{"compound": "Nb4Zn3", "space_group": "P6/mmm", "method": "r2SCAN", "density of states within about 0.2 eV of the Fermi energy [states/eV per atom]": 0.475, "isotropic shear modulus μ (Hill approximation) [GPa]": 104.0, "Young's modulus (Voigt–Reuss–Hill average) [GPa]": 258.5, "C11 [GPa]": 317.0, "C12 [GPa]": 82.39, "C13 [GPa]": 97.31}
{"compound": "V4RhPt", "space_group": "F-43m", "method": "PBEsol", "density of states within about 0.2 eV of the Fermi energy [states/eV per atom]": 0.920}